First-principles data

compound & method & remark & work of separation [J/m²] \\
\hline
Σ55 (9-52)[11-2] symmetric tilt grain boundary in fcc Al & PBEsol & not checked against measurements & 1.80 \\
rutile TiO$_2$ (401)[010] symmetric tilt grain boundary & PBEsol & not checked against measurements; may depend on the cell's size; a lower structure may exist; the cut leaves faces that lie above the crystal's plain ones; the boundary is a wide layer & 1.22 \\
Σ27 (552)[1-10] symmetric tilt grain boundary in CsCl-type RuAl & r2SCAN & not checked against measurements & 3.73 \\
the Σ25 (430)[001] symmetric tilt grain boundary in bcc Nb & PBEsol & not checked against measurements; the work of separation may be too high; may not be converged; may depend on the cell's size & 4.09 \\
Σ43 (556)[1-10] symmetric tilt grain boundary in bcc Mo & r2SCAN & not checked against measurements & 4.40 \\
twin boundary on (21$\bar{3}$3) in hcp Ru & r2SCAN & not checked against measurements & 4.87 \\
the Σ99 (7 7 10)[1-10] symmetric tilt grain boundary in bcc Ta & RPBE & not checked against measurements; may depend on the cell's size & 3.96 \\
Σ59 (7-13)[11-2] symmetric tilt grain boundary in fluorite NiSi2 & PBEsol & not checked against measurements & 2.06 \\